revTPSS predicts that a neutral Al-on-Sc antisite in ScGa2AlN4 (P-42m) (32-atom cell, from the pure elements) (remark: doubtful: it includes the strain energy of another functional's geometry) has a formation energy of -0.29 eV.

Experimentally, WC (P-6m2) has a formation enthalpy of -41 kJ/mol, or -0.212 eV/atom (298 K). MACE-MPA-0 (machine-learned potential) predicts that hexagonal WC (P6_3/mmc, no. 194) has a formation energy from the elements of -0.03 eV/atom.

MACE-MPA-0+D3(BJ) (machine-learned potential) gives H substituting for O (next to 1 Ge and 2 Sn) in SnGeO4 (P2/c) (1 in 16) a ΔE_sub of 3.57 eV.

PBE+D3(BJ) gives Ga4SeS2Te3 (Cm) a ρ_calc of 5.689 g/cm^3, an average nearest-neighbour interatomic distance of 2.570 Å, an a-axis length of 15.06 Å, a unit cell dimension b of 3.787 Å, a c-axis lattice parameter of 8.290 Å and an angle β between the conventional lattice vectors a and c of 96.58 deg.

PBE+D3(BJ) gives orthorhombic NdLaTe6 (Amm2, no. 38) an a-axis length of 4.356 Å, a unit cell dimension b of 4.361 Å, a c-axis lattice parameter of 25.77 Å, a ρ_calc of 7.115 g/cm^3, an average nearest-neighbour interatomic distance of 3.146 Å and a mean interlayer distance of 12.88 Å.

DFT (r2SCAN) gives S at the N position (next to 3 Si) in hexagonal ordered Sn1.5Si1.5N4 (P-6, no. 174) (1 out of 16) (remark: doubtful) a net spin magnetization integrated over the cell of 0.184 μ_B and a highest spin magnetic moment among all atomic sites of 0.011 μ_B.

SCAN predicts that the (110) surface of 3C-SiC (F-43m) (4.6 Å film, hydrogen-capped) has an E_vac − E_CBM of 2.35 eV.

DFT (PBEsol) gives a neutral Al-on-Co antisite in CoAl (R-3m) (32-atom cell) (remark: doubtful) a net spin magnetization integrated over the cell of 7.82 μ_B.

rev-vdW-DF2 predicts that a two-dimensional structure of 4H-GaSe (4-layer slab) has a hole effective mass mh* harmonically averaged over directions of 2.303 m_e.

vdW-DF2 predicts that the (100) orthorhombic ordered Ga0.2Al0.8Sb surface (Imm2, no. 44) (6.5 Å thick) (remark: doubtful: it includes the strain energy of another functional's geometry) has a surface energy γ of 0.55 J/m².

MACE-MPA-0 (machine-learned potential) gives monoclinic CuGaSeTe (Cc, no. 9) (remark: without LO-TO splitting) a highest phonon wavenumber at q = 0 (without LO–TO splitting) of 211 1/cm.

revPBE predicts that the (100) orthorhombic TlInBi2 surface (Pmma, no. 51) (7.2 Å thick) (remark: doubtful: it includes the strain energy of another functional's geometry) has a surface energy γ of 0.17 J/m².

PBE+D2 predicts that a neutral F vacancy in CaF2 (Fm-3m) (24-atom cell, Ca-rich) (remark: doubtful: it includes the strain energy of another functional's geometry) has a formation energy of 0.73 eV.

Measurements on Bi2Te3 (R-3m) find an electron affinity of 5.2 eV. PBEsol0 gives a two-dimensional structure of rhombohedral Bi2Te3 (R-3m, no. 166) (1 monolayer) an E_vac − E_CBM of 4.03 eV.

DFT-LDA gives monoclinic ordered W0.5Mo0.5O3 (Pm, no. 6) (remark: doubtful: it includes the strain energy of another functional's geometry) a formation energy from the elements of -2.27 eV/atom.

DFT (r2SCAN) gives a two-dimensional structure of HfSn3Se6S2 (remark: doubtful: it includes the strain energy of another functional's geometry) a mixing energy relative to isostructural HfSn3Se8 and HfSn3S8 sheets of -0.614 meV/atom.